Computed values

We ran rev-vdW-DF2 on SiCl4 adsorbed on Si-terminated HfSi(210) (axes b < c < a) and found that its zero-point energy change on adsorption is 0.01 eV, its net Bader charge on the adsorbate is -0.11 e, its work function change on adsorption (one adsorbate per 1.07 nm²) is -0.42 eV and its highest harmonic wavenumber of the adsorbate is 593 cm-1.